compound	space group	functional	effective mass of electrons [m_e]
TiGeSe4	Cmc21	r2SCAN+rVV10	0.82